First-principles data

Ga3Pd4Mg [R-3m]
functional: r2SCAN
nearest neighbours (Pd–Ga): 2.53 Å
nearest neighbours (Mg–Pd): 2.73 Å

K4La3ScTe8 [R-3m]
functional: r2SCAN+rVV10
nearest neighbours (Sc–Te): 3.02 Å
nearest neighbours (La–Te): 3.21 Å
nearest neighbours (K–Te): 3.46 Å

CrCu2Na2S4 [Cm]
functional: r2SCAN
nearest neighbours (Cu–S): 2.23 Å
nearest neighbours (Cr–S): 2.31 Å
nearest neighbours (Na–S): 2.85 Å

Li2MgSbH [P4/mmm]
functional: r2SCAN
nearest neighbours (Li–H): 2.10 Å
nearest neighbours (Mg–H): 2.19 Å
nearest neighbours (Mg–Sb): 2.97 Å

HfVP3O12 [R3c]
functional: r2SCAN
nearest neighbours (P–O): 1.50 Å
nearest neighbours (V–O): 1.81 Å
nearest neighbours (Hf–O): 2.03 Å

Pt3Pd [I4/mmm]
functional: r2SCAN
nearest neighbours (Pd–Pt): 2.78 Å
nearest neighbours (Pt–Pt): 2.78 Å

Ca2Zn6Sn [P-3m1]
functional: r2SCAN
nearest neighbours (Zn–Zn): 2.53 Å
nearest neighbours (Zn–Sn): 2.83 Å
nearest neighbours (Ca–Zn): 3.15 Å

GaIn3Ag4Ba2 [P-4m2]
functional: r2SCAN
nearest neighbours (Ag–Ga): 2.79 Å
nearest neighbours (Ag–In): 2.79 Å
nearest neighbours (Ba–In): 3.68 Å

Ru5Rh7 [Cmmm]
functional: r2SCAN
nearest neighbours (Ru–Rh): 2.62 Å
nearest neighbours (Rh–Rh): 2.64 Å

TiSrK2O4 [Pmn21]
functional: r2SCAN
nearest neighbours (Ti–O): 1.80 Å
nearest neighbours (Sr–O): 2.33 Å
nearest neighbours (K–O): 2.52 Å

SnMg2Rb3F9 [P-3m1]
functional: r2SCAN
nearest neighbours (Mg–F): 1.99 Å
nearest neighbours (Sn–F): 2.35 Å
nearest neighbours (Rb–F): 2.95 Å

PbCaLi2Br6 [R3]
functional: r2SCAN+rVV10
nearest neighbours (Li–Br): 2.65 Å
nearest neighbours (Ca–Br): 2.88 Å
nearest neighbours (Pb–Br): 3.00 Å

GaPdNiHf [F-43m]
functional: r2SCAN
nearest neighbours (Hf–Ni): 2.69 Å
nearest neighbours (Hf–Pd): 2.69 Å
nearest neighbours (Ni–Ga): 2.69 Å

Fe4MgB4 [P42/n]
functional: r2SCAN
nearest neighbours (B–B): 1.71 Å
nearest neighbours (Fe–B): 1.99 Å
nearest neighbours (Mg–B): 2.56 Å

Ga2AuSc3 [P4/mmm]
functional: r2SCAN
nearest neighbours (Sc–Ga): 2.90 Å
nearest neighbours (Sc–Au): 2.92 Å

BaRu2Ge2B [P4/mmm]
functional: r2SCAN
nearest neighbours (Ru–B): 2.09 Å
nearest neighbours (Ru–Ge): 2.56 Å
nearest neighbours (Ba–B): 3.19 Å

CuCoTi6 [I4/mmm]
functional: r2SCAN
nearest neighbours (Ti–Co): 2.63 Å
nearest neighbours (Ti–Cu): 2.63 Å
nearest neighbours (Ti–Ti): 2.85 Å

Sc5N4 [R-3m]
functional: r2SCAN
nearest neighbours (Sc–N): 2.15 Å

RhRu2U [P4/mmm]
functional: r2SCAN
nearest neighbours (Ru–Rh): 2.80 Å
nearest neighbours (U–Ru): 2.80 Å

GaNi2Ca2 [C2/c]
functional: r2SCAN
nearest neighbours (Ni–Ga): 2.42 Å
nearest neighbours (Ca–Ni): 2.92 Å

Au2Sr2AsP [P-6m2]
functional: r2SCAN
nearest neighbours (Au–As): 2.55 Å
nearest neighbours (Au–P): 2.55 Å
nearest neighbours (Sr–P): 3.30 Å

IrNi2Fe5 [I4/mmm]
functional: r2SCAN
nearest neighbours (Fe–Fe): 2.52 Å
nearest neighbours (Fe–Ir): 2.52 Å
nearest neighbours (Fe–Ni): 2.52 Å

Pd5Ce3Si [Imma]
functional: r2SCAN
nearest neighbours (Pd–Si): 2.46 Å
nearest neighbours (Ce–Pd): 2.95 Å

Fe2MgCl8 [C2/m]
functional: r2SCAN+U+rVV10
nearest neighbours (Fe–Cl): 2.15 Å
nearest neighbours (Mg–Cl): 2.50 Å

Zr5Co2 [C2/c]
functional: r2SCAN
nearest neighbours (Zr–Co): 2.51 Å

Zr4Sc [I4/m]
functional: r2SCAN
nearest neighbours (Sc–Zr): 3.20 Å
nearest neighbours (Zr–Zr): 3.20 Å

NH4MnCl3 [P21/c]
functional: r2SCAN+U+rVV10
nearest neighbours (N–H): 1.02 Å
nearest neighbours (H–Cl): 2.29 Å
nearest neighbours (Mn–Cl): 2.52 Å

SnAuAg2Se4 [I-42m]
functional: r2SCAN+rVV10
nearest neighbours (Au–Se): 2.57 Å
nearest neighbours (Sn–Se): 2.57 Å
nearest neighbours (Ag–Se): 2.59 Å

Ga8In3Ba3 [Immm]
functional: r2SCAN
nearest neighbours (Ga–Ga): 2.69 Å
nearest neighbours (In–Ga): 2.87 Å
nearest neighbours (In–In): 3.22 Å
nearest neighbours (Ba–Ga): 3.39 Å

La8Au2Si [C2/m]
functional: r2SCAN
nearest neighbours (La–Au): 3.02 Å
nearest neighbours (La–Si): 3.12 Å

Ir5CuZn6 [Cmmm]
functional: r2SCAN
nearest neighbours (Ir–Zn): 2.56 Å
nearest neighbours (Cu–Zn): 2.58 Å

BiAcOSe2 [P4/nmm]
functional: r2SCAN+rVV10
nearest neighbours (Ac–O): 2.47 Å
nearest neighbours (Bi–Se): 2.62 Å